DFT results

monoclinic Ga<sub>2</sub>O<sub>3</sub>, Se incorporated on the O sublattice (SeO), at the O site with 3 Ga neighbors (average distance 1.91 Å), spin moment 0 μB in the +2 charge state and 1 μB in the +1 charge state / DD-r²SCAN (remark: a lower electronic state was found; one charge is never the lowest (negative U); such values missed their lab check) / classical (Franck-Condon) emission energy for radiative electron capture at charge +2 0.57 eV
initially bare Au(100), after adsorbing 3.0 Cl per nm², 1.34 nm² cell / r²SCAN+rVV10 / average Bader charge on added Cl atoms coordinated to 2 Au -0.41 e / average Cl–Au bond length of added Cl bonded to 2 Au 2.472 Å
HfZrO<sub>4</sub> [Pc], pair made of Si incorporated on the Hf sublattice and Sr incorporated on the Hf sublattice (SiHf–SrHf), polar orthorhombic phase, Hf and Zr in alternate (001) planes, charge -1, spin 1/2, about C1 symmetry, nucleus: O with 2 Hf at 2.07 to 2.12 Å and 1 Zr at 2.15 Å, 2.56 Å from the atom with the most spin / HSE (remark: this charge is never the stable one) / ¹⁷O principal hyperfine coupling constant (smallest in magnitude) -1.02 MHz / ¹⁷O principal hyperfine coupling constant (middle by magnitude) -1.23 MHz / ¹⁷O HFC principal value A<sub>ii</sub> (greatest in magnitude) -23.3 MHz / core spin-polarisation contribution to A<sub>iso</sub>(¹⁷O) 6.11 MHz
amorphous Ga-Zn mixed oxide with a molar Ga-to-Zn ratio of 1:1, O atom (bonded to 2 Ga and 1 Zn; to 3 Ga and 1 Zn without the defect; 3.12 Å from the defect) at an O vacancy (charge +2; the missing O was bonded to 2 Ga and 1 Zn; nearest metals Zn at 1.6 Å, Ga at 2.2 Å, Ga at 2.6 Å, Zn at 3.2 Å and Ga at 3.3 Å) / LAK on r²SCAN geometries (remark: such values missed their lab check; a learned potential made the glass; includes a lasting rearrangement of the glass) / nuclear quadrupole coupling constant C_Q of ¹⁷O 3.64 MHz
BN, recoiling N atom, h-BN structure, bonded to 3 B, 192-atom cell, 0 K, r2SCAN+rVV10 lattice parameters, PKA direction [1 -0.27 -0.73 -0.74] in four-index notation, 64° off-bond, 0.7 Å impact parameter on the B atom 4.0 Å ahead, individual trajectory, recoil energy 29.7 eV / RPBE on r²SCAN geometries (remark: not checked against measurements) / stored energy E<sub>stored</sub> of the displacement damage after structural relaxation 8.89 eV
aqueous-phase conversion of [TeO(C<sub>2</sub>H<sub>4</sub>NO<sub>2</sub>)(OH)<sub>4</sub>]⁻ to [TeO<sub>2</sub>(C<sub>2</sub>H<sub>4</sub>NO<sub>2</sub>)(OH)<sub>3</sub>]²⁻ with release of H⁺, ligand, in any protonation state: glycinate / PBE0-D3(BJ)/SMD//B3LYP-D4 with no outer waters and a literature proton hydration energy (remark: the same calculation in ωB97M-V/SMD missed its lab check; the method's mean absolute error on like measurements is 4.1 log units) / pK_a at 25 °C 14.4
clean bixbyite In<sub>2</sub>O<sub>3</sub>(111) surface, etch step Br2(g) → Br (on 1 O) + Br (on 2 In) (Br2 breaking its Br-Br bond), lateral cell size: 1.78 nm² / r²SCAN+rVV10 (remark: charges from the smooth valence density) / overall Bader (AIM) charge on the atoms of gas-phase origin at the TS geometry -0.28 e / Bader charge summed over all atoms from the incoming gas in the adsorbed-product configuration -0.33 e
AlN(000-1) with adsorbed H, reaction GaH(g) + H* → GaH2* (insertion in a surface bond) at a surface N atom, 0.75 ML H coverage, 1.00 nm² surface cell / HSE06-D3(BJ)//r²SCAN+rVV10 (remark: not checked against measurements) / E<sub>ads</sub> of the unreacted molecule (negative = bound) -1.63 eV / overall reaction energy, from the separated reactants to the product -1.80 eV
polar orthorhombic Hf<sub>0.5</sub>Zr<sub>0.5</sub>O<sub>2</sub> (space group 29) with cation-site Sr at 3.12% and compensating O vacancies on 1.56% of the O sublattice, (001) film, +2% biaxial strain, one Zr<sub>16</sub>Hf<sub>15</sub>SrO<sub>63</sub> SQS, lowest-barrier unconstrained switching path found, 32 f.u. / LDA (remark: not checked against measurements; the path passes a structure below both polar states; its saddle is one of uniform reversal) / ferroelectric switching barrier 23.8 meV per formula unit
amorphous InGaZnO4 with 6.9 OH per nm², Zr atom (in Cl2Zr; bonded to 2 Cl, and to 3 O of the surface) of the adsorbed product of the step O-H* + O-ZrCl3* → (O)2ZrCl2* + HCl (earlier: ZrCl4 binds at O-H and loses Cl as HCl), coverage 0.86 per nm² / r²SCAN on r²SCAN+rVV10 geometries (remark: one small patch, and a learned potential made the glass; the surface is metastable, as it has a lower form; the product may have lower forms) / Bader charge on Zr in the ground state 2.47 e / Q<sub>Bader</sub> of Zr (final state, incl. core-hole charge) 2.48 e / Bader electron gain ΔN of the adsorbate in response to core ionization (overestimates the transferred charge) 0.64
4H-SiC [P6<sub>3</sub>mc], pair made of P incorporated on the Si sublattice and vanadium incorporated on the Si sublattice, 4H polytype, charge +1, spin 1/2, on the quasi-cubic site of Si and the quasi-cubic site of Si, about C1 symmetry, nucleus: Si with 4 C at 1.88 to 1.90 Å, 3.13 Å from the atom with the most spin, mean of 2 alike / HSE (remark: the isotropic part lacks core polarization) / Si-29 contact hyperfine constant -18.9 MHz / ²⁹Si anisotropic hyperfine parameter b (with A∥ = a + 2b) -1.12 MHz
amorphous oxide with a metal composition of In:Ga:Zn = 2:3:1, O atom (bonded to 2 In and 1 Ga at 1.84 to 2.16 Å), defect-free quenched configuration #8 / HSE06 on r²SCAN geometries (remark: such values missed their lab check; a learned potential made the glass) / nuclear quadrupole coupling constant C_Q of ¹⁷O 4.85 MHz
quartz (SiO<sub>2</sub>) [P3<sub>2</sub>21], pair made of P incorporated on the Si sublattice and Zr incorporated on the Si sublattice (PSi–ZrSi), charge 0, spin 1/2, about C1 symmetry, nucleus: O with 1 Si at 1.63 Å, 1 P at 1.73 Å and 1 Zr at 2.76 Å, 1.73 Å from the atom with the most spin / HSE (remark: this charge is never the stable one) / ¹⁷O isotropic hyperfine coupling constant -151 MHz / anisotropic ¹⁷O hyperfine coupling constant b (A∥ = a + 2b) -27.7 MHz / ¹⁷O quadrupolar coupling constant C<sub>Q</sub> -5.83 MHz / asymmetry parameter of the electric-field-gradient (EFG) tensor 0.62 / atomic spin population (Voronoi partitioning) 0.172 electrons / l = 0 projected spin population in the atom's PAW sphere 0.017 electrons
cubic Y<sub>2</sub>O<sub>3</sub>, pair made of Zr incorporated on the Y sublattice and an O vacancy (ZrY–VO), net charge +1, at the Y lattice position having 6 O atoms 2.25 to 2.33 Å away / r²SCAN (remark: such values missed their lab check) / initial-state O 1s core-level binding-energy shift relative to the perfect crystal (single atom 3.6 Å from the defect center, lower value of the 2 inequivalent sites at that distance) 0.24 eV / initial-state O 1s core-level binding energy shift relative to the pristine crystal for an atom 3.6 Å from the defect center (higher value of 2 inequivalent site types at that distance) 0.30 eV / initial-state O 1s core-level binding energy shift relative to the pristine crystal for an atom 3.8 Å from the defect center 0.26 eV / initial-state O 1s core-level binding energy shift relative to the pristine crystal for an atom 4.5 Å from the defect center 0.24 eV / initial-state O 1s core-level binding energy shift relative to the pristine crystal for an atom 4.6 Å from the defect center 0.20 eV
an N dangling bond (backed by two Ga and one Al) with added F near the interface of Si3N4 on the polar faces of Al0.25Ga0.75N, 1.1 Å into the Al0.25Ga0.75N from interface 2, the N face, (000-1), of Al0.25Ga0.75N against Si3N4 / TASK (remark: one site in one model; a metastable level in HSE06; a lower structure may be missing; the carrier is trapped on other atoms nearby; the same calculation in HSE06 missed its lab check) / defect transition level (+1/0) above E<sub>V</sub> of Al<sub>0.25</sub>Ga<sub>0.75</sub>N 0.89 eV
otherwise H-covered Ge0.875Sn0.125(001)-2×1, strained to the lattice of Ge (−1.9%), reaction Si2H6(g) → SiH3* + SiH3* (dissociative adsorption) at the two atoms of one dimer (bare Ge and bare Ge), 2.56 nm² cell / transition-state theory on HSE06-D3(BJ)//r²SCAN+rVV10 (remark: r2SCAN+rVV10 missed its lab check on barriers; one random arrangement of the alloy) / log10 of the reaction rate per free site in s⁻¹ from the gas at 1 Torr and 300 °C 3.2 / log10 of the reaction rate per free site in s⁻¹ from the gas at 1 Torr and 400 °C 2.9 / log10 of the reaction rate per free site in s⁻¹ from the gas at 1 Torr and 500 °C 2.8 / log10 of the rate constant in s⁻¹ from the adsorbed state at 300 °C 8.6 / log10 of the rate constant in s⁻¹ from the adsorbed state at 400 °C 9.0 / log10 of the rate constant in s⁻¹ from the adsorbed state at 500 °C 9.3